Simulation summary

At the r2SCAN+D3(BJ)-ATM level, the point defect Cl(S) (site 1 of 4) in Mo₃S₄Se₄Ti in P3m1 (substituted fraction x = 1/16) shows a density of states within about 0.4 eV of the Fermi level of 0.242 states/eV per atom.